compound, functional, remark, log10(k_∞/cm³ molecule⁻¹ s⁻¹) at 100 °C, log10(k_∞/cm³ molecule⁻¹ s⁻¹) at 200 °C, log10(k_∞/cm³ molecule⁻¹ s⁻¹) at 300 °C, log10(k_∞/cm³ molecule⁻¹ s⁻¹) at 400 °C
protolytic elimination of HBr from BBr3 + PH3 to form BBr2PH2 in the gas phase, transition-state theory with Eckart tunneling on CCSD(T)//ωB97X-D3(BJ), "the same calculation in ωB97M-V missed its lab check on rates; its basis overbinds saddles with such heavy atoms, so the barrier is probably too low", -28.8, -25.5, -23.3, -21.6
bimolecular gas-phase abstraction step NH2 + Ga(C2H5)3 → NH3 + Ga(CH3CH)(C2H5)2, transition-state theory with Eckart tunneling on ωB97M-V//ωB97X-D3(BJ), "overstated, as the saddle lies below the reactants", -12.4, -12.5, -12.6, -12.6